DFT results

Ca2 Ga1 Ir2 Si1 [P4mm]; PET-MAD-S 1.6 (machine-learned potential); lowest zone-center optical phonon frequency (negative if imaginary): 124.2 cm^-1
Ta2AgAl5 [P4/mmm]; GGA-PBEsol; lowest zone-center optical phonon frequency (negative if imaginary): 26.20 cm^-1
Li5PS [P4/mmm]; SevenNet-l3i5 (machine-learned potential); single-crystal elastic constant C44: 45.66 GPa; ν (Hill average): 0.219; longitudinal sound velocity vl (polycrystalline): 7.769 km/s; transverse wave speed cT in a polycrystalline solid: 4.659 km/s; Debye temperature derived from elastic moduli: 631.6 K
Hf2InC [R3m]; RPA@r2SCAN; heat of formation: -0.73 eV per atom
Ga3 In1 S1 Te3 [P3m1], +1% (0001) biaxial strain; PET-OMAD-S+D3(BJ) (machine-learned potential); lowest zone-center optical phonon frequency (negative if imaginary): 23.49 cm^-1
Co1 Ti3 [P6_3/mmc]; r²SCAN; heat of formation: 0.04 eV per atom
Mg2CdZn2O5 [R-3m], +0.75% uniaxial strain along [1-100]; GGA-PBEsol (remark: without LO-TO splitting); top zone-centre optical mode: 597 cm^-1
Ga4Al3PAs6 [R3m], +3% uniaxial strain along [0001]; HSE (remark: without LO-TO splitting); top zone-centre optical mode: 404 cm^-1